- Ca5Pt2Sn in I4/mcm, No. 140: DFT (r2SCAN) magnetic moment 0.0 μB/atom
- AcAuH2 in Fm-3m, No. 225: r2SCAN+rVV10 magnetic moment 0.0 μB/atom
- BaIrF6 in R-3, No. 148: DFT (r2SCAN) (remark: the magnetic order is undecided) magnetic moment 0.1 μB/atom
- LuZrF7 in P-1, No. 2: DFT (r2SCAN) magnetic moment 0.0 μB/atom
- PdHf2Te2 in I4/mmm: DFT (r2SCAN) magnetic moment 0.0 μB/atom
- Li3TcO5 in C2/m: r2SCAN+rVV10 magnetic moment 0.0 μB/atom
- Li4TeI2 in R-3m, No. 166: r2SCAN+rVV10 magnetic moment 0.0 μB/atom
- ilmenite-type CuVO3 in R-3, No. 148: r2SCAN+rVV10 magnetic moment 0.0 μB/atom
- NiGa2 in P4/mmm, No. 123: DFT (r2SCAN) magnetic moment 0.0 μB/atom
- NbOCl2 in C2/m, No. 12: r2SCAN+rVV10 magnetic moment 0.0 μB/atom
- Li3Ba4AgP2 in R3m, No. 160: DFT (r2SCAN) magnetic moment 0.1 μB/atom
- Os2AlB2 in I4/mmm, No. 139: DFT-PBE magnetic moment 0.0 μB/atom